[rev-vdW-DF2] TiZrHf₂O₈ (C222), +4.5% biaxial (001) strain at constant perpendicular cell length: calculated minimum vertical band gap = 2.831 eV
[PBE+D3(BJ)] WNbS2Se2 (P-6m2): density of states N(E) averaged over approximately EF ± 0.2 eV = 0.474 states/eV per atom
[GGA-PBE] α-GaPO₄, +1.5% biaxial (0001) strain at constant perpendicular cell length: average nearest-neighbour interatomic distance = 1.597 Å, smallest first-neighbour distance of phosphorus = 1.547 Å, maximum first-shell P–neighbour separation r_max = 1.548 Å
[revPBE+D3(BJ)] antifluorite Mg2Ge (Fm-3m): enthalpy of formation = -0.28 eV per atom; vs lab value: formation enthalpy -115 kJ/mol
[PET-MAD-S 1.6 (machine-learned potential)] zinc-blende Si₀.₅Ge₀.₅, (001) biaxial strain, ε = +1.6%: mean atomic volume = 21.8 Å3/atom
[PET-MAD-S 1.6+D3(BJ) (machine-learned potential)] ordered MoS₀.₂₅Se₁.₇₅ (P3m1), (0001) biaxial strain, ε = -2%: mean atomic volume = 19.7 Å3/atom
[PET-OMAD-S (machine-learned potential)] Ti₂Ta₃C₃Si₂ (R3m) (remark: without LO-TO splitting): maximum zone-center phonon frequency (no LO-TO splitting) = 675 cm^-1
[PBE+D3(BJ)] AsVSe₄ (P-6m2): enthalpy of formation = -0.25 eV per atom
[PET-OMat-S (machine-learned potential)] Cu₃In₃Sb₂ (Pmm2): mean atomic volume = 22.2 Å3/atom
[GGA-PBEsol] ZnK₄P₂ (R-3m): me* = 0.27 m₀
[LDA] SnZrMg₂O₆ (P4/mmm): lowest optical phonon frequency at Γ (imaginary shown as negative) = -309.5 cm^-1
[PBE+U] Mn2SO4 (Pnma): enthalpy of formation = -1.85 eV per atom
[GGA-PBEsol] NbVO₄ (Cmmm), (001) biaxial strain, ε = +0.8%: lattice constant a = 6.621 Å, b-axis lattice constant = 6.714 Å, lattice parameter c = 2.933 Å, density = 5.295 g/cm^3, average nearest-neighbour interatomic distance = 1.978 Å, smallest first-neighbour distance of niobium = 2.006 Å
[SevenNet-0 (machine-learned potential)] 2H-CoAgO₂, (0001) biaxial strain, ε = +0.75%: lowest optical phonon frequency at Γ (imaginary shown as negative) = 37.24 cm^-1
[GGA-PBEsol] Ba2SnTiO6 (Amm2), -1% biaxial strain in the (001) plane: lattice constant a = 7.967 Å, b-axis lattice constant = 5.723 Å, lattice parameter c = 5.843 Å, density = 6.697 g/cm^3, average nearest-neighbour interatomic distance = 2.113 Å, smallest first-neighbour distance of titanium = 1.852 Å
[GGA-PBEsol] PbSiGe₂ (R3m): enthalpy of formation = 0.23 eV per atom
[rSCAN] CuAu-ordered Ga₀.₅Al₀.₅N (remark: doubtful: it includes the strain energy of another functional's geometry): relative energy E_rel (reference: Cm structure) = 9.70 meV/atom
[GGA-PBE] ordered Ga₀.₅Al₀.₅P (P3m1), +1.6% uniaxial deformation along [0001], cell otherwise fixed: me* = 0.29 m₀
[GFN1-xTB (tight binding)] ordered Si₀.₅Ge₀.₃₇₅Sn₀.₁₂₅ (Pm), (100) biaxial strain, ε = +0.75%: ΔE vs. the undeformed cell = 1.272 meV/atom, ⟨σ∥⟩ (tension positive) = 1.147 GPa
[GGA-PBEsol] ZrS (P4/nmm), (001) biaxial strain, ε = -2.25%: density of states N(E) averaged over approximately EF ± 0.2 eV = 0.645 states/eV per atom
[GGA-PBE] Pt₂Fe (P-3m1), using the FeCo₂ cell parameters: net magnetization = 0.95 Bohr magnetons per atom
[GGA-PBEsol] InBi2Ga3N6 (P31m): density of states N(E) averaged over approximately EF ± 0.4 eV = 0.088 states/eV per atom
[r²SCAN] In₃Ni (Pm-3m): density of states N(E) averaged over approximately EF ± 0.2 eV = 0.470 states/eV per atom, average vF = 9.054 10⁵ m/s
[GGA-PBEsol] Ni₂PtCo (Cmmm): density of states N(E) averaged over approximately EF ± 0.2 eV = 1.385 states/eV per atom, average vF = 2.499 10⁵ m/s, spin polarization P close to the Fermi level = -68.82 %, maximum site-projected spin moment = 1.841 Bohr magnetons